DFT results

an isolated pair of neutral Sr and I atoms, lowest electronic state found, relative to the separate atoms
functional: scalar-relativistic LDA
remark: not checked against measurements
interatomic potential at 2.4 Å: -2.056 eV
interatomic potential at 2.6 Å: -3.157 eV

an isolated pair of neutral As and W atoms, lowest electronic state found, relative to the separate atoms
functional: scalar-relativistic r2SCAN
remark: not checked against measurements
interatomic potential at 0.8 Å: 487.6 eV
interatomic potential at 0.9 Å: 298.1 eV

nitrogen–hafnium neutral-atom pair in isolation, lowest-energy electronic solution found, vs. two non-interacting atoms
functional: scalar-relativistic Hartree-Fock
remark: not checked against measurements
interatomic potential at 0.2 Å: 8003.5 eV
interatomic potential at 0.25 Å: 4869.4 eV
interatomic potential at 0.3 Å: 3167.9 eV
interatomic potential at 0.35 Å: 2129.9 eV
interatomic potential at 0.4 Å: 1467.5 eV
interatomic potential at 0.45 Å: 1038.1 eV

vanadium–strontium neutral-atom pair in isolation, lowest-energy electronic solution found, vs. two non-interacting atoms
functional: scalar-relativistic ωB97M-V
remark: not checked against measurements
interatomic potential at 0.6 Å: 856.1 eV
interatomic potential at 0.7 Å: 516.1 eV
interatomic potential at 0.8 Å: 315.4 eV
interatomic potential at 0.9 Å: 194.9 eV
interatomic potential at 1 Å: 125.2 eV
interatomic potential at 1.1 Å: 80.79 eV